When NaNb9C6Se6 [P-31m] is calculated with r2SCAN, the bulk modulus B is 74 GPa.
We ran r2SCAN+rVV10 on In2W3Mo3S6 [P-6] and found that its bulk modulus B is 47 GPa.
We ran r2SCAN+rVV10 on AgMo6Te6 [C2/m] and found that its bulk modulus B is 38 GPa.
We ran r2SCAN+rVV10 on GaSiSe [R-3m] and found that its bulk modulus B is 41 GPa.
When Mg2ZnF6 [P4_2/mnm] is calculated with r2SCAN, the bulk modulus B is 109 GPa.
When Cu6IrO8 [P-1] is calculated with r2SCAN, the bulk modulus B is 125 GPa.
Experimentally, MgAl2O4 (Fd-3m) has a bulk modulus of 203.1 GPa (spinel, isotropic polycrystalline average). We ran r2SCAN on normal spinel magnesium aluminium oxide and found that its bulk modulus B is 201 GPa.
We ran r2SCAN+U+rVV10 on SrNi4O8 [R-3m] and found that its bulk modulus B is 105 GPa.
When CsYSc3Ru3Sn [I-4m2] is calculated with r2SCAN, the bulk modulus B is 39 GPa.
We ran r2SCAN on Lu7ScHf6N14 [R-3] and found that its bulk modulus B is 229 GPa.
We ran r2SCAN on Na12B3N7 [P1] and found that its bulk modulus B is 39 GPa.
When Nd(NH2SO3)3·2H2O [P-1] is calculated with r2SCAN+D4, the bulk modulus B is 27 GPa.
We ran r2SCAN on NaPd6Ag [P6_3/mmc] and found that its bulk modulus B is 134 GPa.
When Sc3Bi2N2 [R-3m] is calculated with r2SCAN, the bulk modulus B is 57 GPa.
We ran r2SCAN on Zr15WN16 [Im-3m] and found that its bulk modulus B is 270 GPa.
We ran r2SCAN on Sr9Lu3ScGa2O18 [P-3c1] and found that its bulk modulus B is 107 GPa.
We ran r2SCAN on Ti8AlSi3 [P422] and found that its bulk modulus B is 140 GPa.
When In5Zr5Nb4N6 [P3m1] is calculated with r2SCAN, the bulk modulus B is 159 GPa.
We ran r2SCAN on barium platinate (BaPtO3) [Pm-3m] and found that its bulk modulus B is 163 GPa.
When Ba6SrNi2W3O18 [P-3m1] is calculated with r2SCAN, the bulk modulus B is 118 GPa.
We ran r2SCAN+rVV10 on CuMg2GaTe4 [I-42m] and found that its bulk modulus B is 46 GPa.
We ran r2SCAN+rVV10 on TlBO3 [R-3c] and found that its bulk modulus B is 148 GPa.
Measurements on SnO2 (P42/mnm) find a bulk modulus of 205 GPa. When cassiterite (tin(IV) oxide) is calculated with r2SCAN, the bulk modulus B is 207 GPa.
When Zr3PS4 [R-3m] is calculated with PBEsol, the bulk modulus B is 35 GPa.
We ran r2SCAN+rVV10 on BiIn2O3F3 [Pnma] and found that its bulk modulus B is 100 GPa.
We ran r2SCAN+rVV10 on GaSbTe2 [Pnma] and found that its bulk modulus B is 20 GPa.
We ran r2SCAN on Mn5Al4Bi [P4/nmm] and found that its bulk modulus B is 56 GPa.
When BaLa2PdPt2 [Pnma] is calculated with r2SCAN+rVV10, the bulk modulus B is 68 GPa.
When YHf3N4 [P63/mmc] is calculated with r2SCAN, the bulk modulus B is 242 GPa.
We ran r2SCAN on Cu4Se5S [Pmmn] and found that its bulk modulus B is 72 GPa.
When BaAl2Se4 [Cccm] is calculated with r2SCAN+rVV10, the bulk modulus B is 33 GPa.
We ran r2SCAN+rVV10 on LaReO4(CO3) [Pca2_1] and found that its bulk modulus B is 51 GPa.